Simulation summary

Within HSE06 at r²SCAN's lattice, the silicon-silicon pair (Si$_{Hf}$–Si$_{Hf}$) in monoclinic HfO$_{2}$ (charge +1, C1 symmetry, local vibrational mode: the 2nd highest of 2, mainly a stretch of O-Si) (remark: its lab check passed, but had no case like this) is found to have a vibrational wavenumber in the harmonic approximation using a cell with 96 sites and a single k point of 880 cm-1.
Within PBEsol, the band of the O-H stretch of hydrogen-bonded OH bonded to Si (2 modes per cell) at the reacting site before the step B-O-H* + HfCl4 → B-O-HfCl3* + HCl (earlier: BCl3 binds at O-H and loses Cl as HCl, then H2O replaces the grafted group's Cl with OH, releasing HCl (twice)) on α-cristobalite SiO2(101) with 4.9 single silanols per nm² (1.6 nm² cell) (remark: such values missed their lab check in r2SCAN+rVV10) is found to have an intensity-weighted band centre (harmonic) of 3360 cm-1.